## Mo(110) + 0.5 ML O (3-fold hollow, 2×1), one impact of a neutral 35 eV Ar atom, incident along the normal, on a line that passes 0.97 Å from Mo 0.1 Å below the top and 1.70 Å from Mo at the top, slab at 0 K, depths below the host's highest atom, negative above it
r2SCAN molecular dynamics results
remark: one trajectory, not a mean
distance from the projectile to the nearest atom at 29.4 fs: 1.67 Å
distance from the projectile to the nearest atom at 41.7 fs: 2.02 Å
distance from the projectile to the nearest atom at 53.3 fs: 2.06 Å
distance from the projectile to the nearest atom at 64.6 fs: 2.60 Å
distance from the projectile to the nearest atom at 85.3 fs: 3.37 Å
distance from the projectile to the nearest atom at 95.6 fs: 3.73 Å

## reconstructed clean β-Si3N4(0001), one impact of a neutral 50 eV Ar atom, incidence ⊥ surface, N 0.67 Å off the incident axis at depth 0.5 Å, Si 1.64 Å off it at depth 0.9 Å, slab T = 0 K, depth from the top host atom (+ below, − above)
r2SCAN molecular dynamics results
remark: one trajectory, not a mean
distance from the projectile to the nearest atom at 0.8 fs: 3.35 Å
distance from the projectile to the nearest atom at 5 fs: 2.72 Å
distance from the projectile to the nearest atom at 9.2 fs: 2.11 Å
distance from the projectile to the nearest atom at 13.6 fs: 1.62 Å
distance from the projectile to the nearest atom at 18.7 fs: 1.45 Å
distance from the projectile to the nearest atom at 24.7 fs: 1.65 Å

## α-cristobalite SiO2(101) slab with 4.9 OCH3 per nm² on its surface, one impact of a neutral 25 eV Ar atom, perpendicular incidence, path missing H (1.9 Å above the top) by 2.00 Å and H (0.6 Å above the top) by 1.51 Å, slab temperature 0 K, depth origin at the host's highest atom, increasing downward
r2SCAN molecular dynamics results
remark: one trajectory, not a mean
distance from the projectile to the nearest atom at 37.5 fs: 2.04 Å
distance from the projectile to the nearest atom at 44 fs: 2.16 Å
distance from the projectile to the nearest atom at 66.1 fs: 2.19 Å
distance from the projectile to the nearest atom at 93 fs: 1.96 Å
distance from the projectile to the nearest atom at 103.2 fs: 1.94 Å
distance from the projectile to the nearest atom at 171.6 fs: 2.55 Å